Compound	Symmetry	Case	Method	Remark	Result
β-phase Si$_3$N$_4$(0001) at coverages of 6.0 NH$_2$ nm⁻² and 6.0 NH nm⁻²	-	reaction N-H* + AlH3(NEtMe2) → N-AlH2(NEtMe2)* + H2 (first ligand exchange), 1.50 nm² supercell	RPBE//r2SCAN+rVV10	r2SCAN+rVV10 missed its lab check on barriers	transition-state energy above the adsorbed reactants 1.29 eV; ΔE‡ relative to separated reactants 1.28 eV; reverse activation barrier E$_a$,r with respect to the adsorbed products 1.08 eV
aqueous conversion of [Zr(C3H2O4)(OH)(H2O)4]⁺ (distorted pentagonal bipyramidal, singlet, ligand bound by 2 carboxyl O) to [Zr(C3H2O4)(OH)(H2O)3]⁺ (octahedral, singlet, ligand bound by 2 carboxyl O)	-	balanced by liquid water; ligand, in any protonation state: malonate	ωB97M-V/SMD//B3LYP-D4 with no outer waters	not checked against measurements	standard Gibbs energy change at 25 °C 11.2 kJ/mol
Si (Fd-3m) with V on 3.12% of the Si sites (1.5×10²¹ cm⁻³)	-	periodic array of neutral dopants, at the undoped r2SCAN lattice, no spin-orbit coupling	LAK on r2SCAN geometries	not checked against measurements; its carriers are neither clearly free nor bound; the valence band edge is ill-defined	V d-band center (majority spin, in the conduction band) relative to the valence band maximum 1.57 eV; lower edge of the majority-spin V d band in the conduction band relative to the VBM 1.22 eV; top of the V d level in the majority-spin channel of the conduction band above the valence band maximum 2.23 eV; majority-channel occupation of the conduction-band V d level 0.0 %; V contribution to the V d level in the conduction band, majority-spin channel 57 %
the aqueous cleavage of the Ti-O bond of Ti(OH)3-OTi(OH)3 (a cluster model of TiO2) by H3PO4	-	no further explicit waters, etchant at 1 mol/L, a path on which the metal first binds the new group	ωB97M-V/C-PCM//B3LYP-D4	this method missed its lab check; the change with temperature is unreliable; the metal has fewer neighbors than in many solids, so may react far more easily than its film; the metal may hold too few waters; ωB97M-V's barriers on metals are below measured ones; forms with a further bridge, which can be much lower, were left out	per-bond log10 TST rate (rate in s⁻¹) for 1 M etchant at T = 80 °C 4.7; per-bond log10 TST rate (rate in s⁻¹) for 1 M etchant at T = 160 °C 6.0
Sn-substituted Pca2₁ ZrO$_2$, 6.25% of cation sites	-	(111) epitaxial film, biaxial strain of +2%, alloy modelled by one Zr$_{30}$Sn$_2$O$_{64}$ SQS, spatially uniform switching where the spacer layers turn polar and the polar layers turn into spacers	HSE06 on r2SCAN+rVV10 geometries	another path to the same state is lower	calculated energy gap (at the transition state) 5.8 eV
rutile SnO$_2$	-	Ca-for-Sn substitution, charge 0, spin 1, about C2v symmetry, nucleus: Sn with 6 O at 2.04 to 2.07 Å, 4.73 Å from the atom with the most spin, mean of 4 alike	HSE	the isotropic part lacks core polarization	tin-119 hyperfine tensor eigenvalue with the smallest absolute value 6.99 MHz; principal ¹¹⁹Sn hyperfine coupling constant of intermediate magnitude 8.45 MHz; largest-magnitude principal value of the ¹¹⁹Sn hyperfine tensor 8.54 MHz
PtSSe/HfS$_2$ heterobilayer, PtSSe top layer (S-Pt-Se from below) offset by 1/6 of the cell's long diagonal from AbC CbA stacking	-	ABC notation read from the bottom, anion planes capitalized, common strained lattice, AbC AcB reached at 1/3	r2SCAN+rVV10	not checked against measurements	E$_{tot}$ − E$_{tot}$(AbC AcB stacking) 50.49 meV per unit cell; van der Waals gap (distance between facing atomic planes) 3.358 Å; potential step (top vacuum minus bottom vacuum) 759.3 mV
(0001) surface of α-quartz SiO$_2$ at 9.7 F nm⁻², after substitution of 4.2 O nm⁻² by 2 F apiece	-	1.44 nm² surface cell	rev-vdW-DF2//r2SCAN+rVV10	-	change in the vacuum level from the unmodified surface, with potentials aligned deep in the slab 0.03 eV
Cr-doped layered hexagonal GaN (4.17% of cation sites, layers held flat)	-	fully relaxed, single Ga$_{46}$Cr$_2$N$_{48}$ SQS	HSE06 on r2SCAN+rVV10 geometries	not checked against measurements	relative energy (wurtzite phase = 0) 447.6 meV per formula unit
the gas-phase oxidative addition MoHCp(CO)2 + CH3OH → MoH2(CH3O)Cp(CO)2	-	-	ωB97X-D3(BJ)	a species has a lower, rearranged form	ΔS$_{rxn}$ at 298 K and 1 bar -171.2 J/(mol K); ΔZPE of reaction -2.7 kJ/mol
amorphous indium-zinc oxide (1:2 In:Zn)	-	Zn atom (bonded to 4 O; 2.52 Å from the defect) at an O vacancy (charge +2; the missing O was bonded to 2 In and 2 Zn; nearest metals In at 2.4 Å, Zn at 2.5 Å, Zn at 2.7 Å, In at 2.8 Å and Zn at 2.9 Å)	HSE06 on r2SCAN geometries	such values missed their lab check; a learned potential made the glass; includes a lasting rearrangement of the glass; the sign means little, as η is near 1	⁶⁷Zn C_Q -28.7 MHz
wurtzite GaN	-	Sr-for-Ga substitution, charge -1, atom: N with 3 Ga at 1.88 Å and 1 Sr at 2.33 Å, 2.3 Å from the defect	PBEsol ΔSCF on r2SCAN geometries	such values missed their lab check	N 1s core-level binding energy shift from the defect-free crystal -1.39 eV
0.25 ML O(fcc)/Ir(111)-(2×2)	-	C atom (bonded to H, 2 C and Ir, and to Ir of the surface) of intact adsorbed (1,5-cyclooctadiene)(ethylcyclopentadienyl)iridium, areal coverage of 0.98 per square nanometer	r2SCAN ΔSCF on r2SCAN+rVV10 geometries	its lab check passed, but had no case like this	binding energy of the C 1s photoemission line (zero at the Fermi level, calibrated using one measured line) 284.79 eV
wurtzite GaN with 4.17% Sr and 4.17% Zr on the cation sublattice	-	zero external stress, single Ga$_{44}$Sr$_2$Zr$_2$N$_{48}$ SQS cell, lowest-lying free (unconstrained) switching path found, 48-f.u. cell	r2SCAN+rVV10	-	transition-state cell volume normalized per cation site 24.07 Å^3; saddle-point c/a ratio 1.635; calculated energy gap (at the transition state) 1.7 eV
amorphous indium gallium zinc oxide with an atomic ratio of In:Ga:Zn = 3:1:1	-	O atom (bonded to 1 In, 1 Ga and 1 Zn; 2.53 Å from the defect) at an O vacancy (charge +2; the missing O was bonded to 2 In and 1 Ga; nearest metals Ga at 1.7 Å, In at 2.1 Å, In at 2.3 Å, In at 3.2 Å and Ga at 3.3 Å)	HSE06 on r2SCAN geometries	such values missed their lab check; a learned potential made the glass	C_Q (e²qQ/h) of ¹⁷O 5.23 MHz
amorphous indium gallium zinc oxide with an atomic ratio of In:Ga:Zn = 3:2:1	-	O atom (bonded to 2 In and 2 Ga; 3.87 Å from the defect) at interstitial H (charge +1; as a hydroxyl; nearest metals Ga at 2.4 Å, In at 2.5 Å, In at 2.8 Å, In at 2.9 Å and In at 3.0 Å)	LAK on r2SCAN geometries	such values missed their lab check; a learned potential made the glass; the sign means little, as η is near 1	C_Q (e²qQ/h) of ¹⁷O 3.26 MHz
MgO	Fm-3m	Na on Mg's site next to a vacancy of Mg, charge -1, spin 1, about C2v symmetry, nucleus: O with 5 Mg at 2.02 to 2.07 Å, 3.08 Å from the atom with the most spin, mean of 2 alike	HSE	-	smallest-magnitude principal value of the ¹⁷O hyperfine tensor -0.23 MHz; oxygen-17 hyperfine interaction tensor eigenvalue with the middle absolute value 1.46 MHz; principal component of A(¹⁷O) with the largest absolute value -13.4 MHz; core-polarization contribution to the ¹⁷O isotropic hyperfine coupling constant 4.46 MHz
ScAl	Pm-3m	K on Sc's site, rich limits set by the pure elements or spontaneous vacancies, ignoring other compounds	RPBE on r2SCAN geometries	not checked against measurements; may not be converged with the cell's size	heat of solution of bulk potassium at the Sc-rich limit 3.06 eV; heat of solution of bulk potassium at the Al-rich limit 2.19 eV
BN in the cubic F-43m structure with 6.25% of the N atoms replaced by O (5.3×10²¹ cm⁻³)	-	neutral dopants arranged periodically, fixed undoped r2SCAN cell, without spin-orbit interaction	TASK on r2SCAN geometries	the same calculation in HSE06 missed its lab check; the mass is rough, as the band is strongly mixed	optical m* for n-type carriers 0.452 m_0; unscreened Drude plasma energy 4.02 eV
dissociation of adsorbed Si$_2$H$_6$ into 2 adsorbed SiH$_3$ on Mo(110) at a Cp precoverage of 2.3 nm⁻²	-	surface cell area 1.75 nm²	optB88-vdW//rev-vdW-DF2	the same calculation in rev-vdW-DF2 missed its lab check on clean surfaces' barriers; the path may rise further; only an estimate, as no saddle converged	reverse barrier referenced to the products adsorbed separately 3.86 eV
elementary step CH$_3$NCH* → CH$_3$NC* + H* at the Al/Ru-terminated (110) surface of RuAl	-	-	rev-vdW-DF2	this method missed its lab check	E$_{TS}$ − E$_{IS}$, with the adsorbed reactant as initial state 0.69 eV
aqueous oxidation of the Si-H bond of Si-H on the dimer of a nine-atom cage cut from Si(100) and capped with H (a cluster model of silicon) by H2SO5	-	3 more explicit waters, c(etchant) = 1 mol/L, etchant preassembled, oxidation in one step	r2SCAN-D4/SMD//B3LYP-D4	this method missed its lab check; the change with temperature is unreliable; B3LYP-D4 and ωB97M-V disagree, so the saddle may be misplaced	log10(k$_{Eyring}$/s⁻¹) per bond at 80 °C with 1 mol/L pre-associated etchant 1.4; log10(k$_{Eyring}$/s⁻¹) per bond at 130 °C with 1 mol/L pre-associated etchant 1.7
amorphous gallium-zinc oxide (1:1 Ga:Zn)	-	O atom (bonded to 2 Ga and 1 Zn; 3.26 Å from the defect) at an O vacancy holding two H (charge +2; as one H on metal and a hydroxyl; the missing O was bonded to 2 Ga and 1 Zn; nearest metals Ga at 1.8 Å, Zn at 2.2 Å, Ga at 2.9 Å, Zn at 3.1 Å and Ga at 3.2 Å)	r²SCAN	such values missed their lab check; a learned potential made the glass	C_Q (e²qQ/h) of ¹⁷O 4.92 MHz; η (EFG) 0.44
amorphous ZrO2	-	reaction Zr-O + HBr → Zr-Br + H-O of one molecule with one Zr-O bond, at one 1.94 Å bond picked for a low transition state, with the attacked Zr bonded to 6 O, and the leaving O to 2 Zr at an angle of 150° to the bond, in the product	r2SCAN+rVV10	a learned potential made the glass; other bonds change too; the molecule falls apart with no barrier; the attacked bond doesn't fully break	Bader effective charge of the Zr being attacked 2.66 e; Bader charge of the leaving oxygen -1.33 e; q$_{Bader}$(Br of the molecule) -0.63 e; net Bader charge on the transferring H 0.65 e